First-principles data

At the hybrid DFT (HSE06) level, a Pt interstitial defect (Ptᵢ) in corundum (Al₂O₃) (charge -1, spin 1/2, about C1 symmetry, nucleus: Al with 5 O at 1.79 to 2.07 Å, 2.31 Å from the atom with the most spin) (remark: this charge is never the stable one; the isotropic part lacks core polarization) shows a smallest-magnitude principal value of the ²⁷Al hyperfine tensor of 107 MHz, an aluminum-27 A-tensor principal value ranked second by magnitude of 107 MHz and a largest-magnitude principal component of A(²⁷Al) of 125 MHz.
At the hybrid DFT (HSE06) level, Al on Si's site next to vanadium (V, which isn't a vacancy) on Si's site in 4H-SiC in P63mc (4H polytype, charge -1, spin 1/2, on the hexagonal site of Si and the quasi-cubic site of Si, about Cs symmetry, nucleus: Al with 4 C at 1.97 to 2.00 Å, part of the defect, 3.09 Å from the atom with the most spin) (remark: the isotropic part lacks core polarization) shows a smallest-magnitude principal value of the ²⁷Al hyperfine tensor of -0.60 MHz, an aluminum-27 A-tensor principal value ranked second by magnitude of -1.82 MHz and a largest-magnitude principal component of A(²⁷Al) of -3.32 MHz.
According to hybrid DFT (HSE06), the Zr–Hf complex (ZrAl–HfAl) in AlN (charge -1, spin 1/2, about Cs symmetry, nucleus: Al with 4 N at 1.83 to 1.90 Å, 3.22 Å from the atom with the most spin, mean of 2 alike) (remark: the isotropic part lacks core polarization) has a smallest-magnitude principal value of the ²⁷Al hyperfine tensor of 21.7 MHz, an aluminum-27 A-tensor principal value ranked second by magnitude of 21.9 MHz and a largest-magnitude principal component of A(²⁷Al) of 25.8 MHz.